Calculated properties

## La3RuAg2 (P2/m)
DFT-r2SCAN results
imaginary part of the interband dielectric function at 0.5 eV: 69
imaginary part of the interband dielectric function at 0.75 eV: 33
imaginary part of the interband dielectric function at 1 eV: 21
imaginary part of the interband dielectric function at 1.25 eV: 18
imaginary part of the interband dielectric function at 1.5 eV: 20
imaginary part of the interband dielectric function at 2 eV: 22

## BaMg2AgAu4 (R-3m)
DFT-r2SCAN results
imaginary part of the interband dielectric function at 3 eV: 5.6
imaginary part of the interband dielectric function at 5 eV: 3.4